DFT results

1. hydroxylated α-cristobalite SiO2(101) (single silanols, 4.9 OH/nm²), band of the antisymmetric Si-O stretch of O bonded to two Si (one mode per cell) at the reacting site before the step O-SiMe3* + MgCp2 → O-Mg(C5H5)* + Si(C5H5)Me3 (earlier: SiMe3(NMe2) binds at O-H and loses NMe2 as HNMe2), lateral cell size 1.6 nm²: rev-vdW-DF2 (remark: such values missed their lab check in r2SCAN+rVV10) ω_harm 1042 1/cm